monoclinic SnZrSe₂Te₂ (space group No. 8) / rev-vdW-DF2 / average volume per atom 29.4 Å³ per atom
trigonal Sn₅Ge₁₀C (space group No. 156) / MACE-MPA-0 (machine-learned potential) / compression modulus 57 GPa
tetragonal U₂NBiSe₂ (space group No. 115) / PBEsol+SOC / total magnetic moment per atom 0.63 μB per atom
tetragonal YGe₂ (space group No. 139) / LDA / N(E) within ~0.2 eV of EF 0.655 states/eV per atom / average Fermi velocity 5.062 10⁵ m/s
cubic ordered Hf₀.₅Zr₀.₅Mn₂ (space group No. 216), spins up-up-down-down / GGA-PBEsol / cell length a 6.887 Å / density ρ 9.951 g/cm^3 / mean nearest-neighbor separation 2.572 Å
tetragonal HgSnSTe (space group No. 123) / PET-MAD-S 1.6 (machine-learned potential) / stiffness matrix element C44 18.05 GPa / νH 0.312 / speed of sound (longitudinal, polycrystalline) 3.288 km/s / polycrystalline shear wave velocity 1.717 km/s / θD from elastic constants 190.6 K
TlAt (space group Fm-3m) / LDA / electron effective mass m* 0.24 m0
MoPd2 (space group I4/mmm) / r²SCAN / average volume per atom 15.0 Å³ per atom